Calculated properties

formula, symmetry, system, method, remark, density of states within about 0.2 eV of the Fermi energy [states/eV per atom]
W8Cr, I4/mmm, -, r2SCAN meta-GGA, -, 0.431
Ca2MgPt2, -, "(100) slab, about 9 Å thick, with Cd for the outermost Ca", r2SCAN meta-GGA, doubtful, 0.377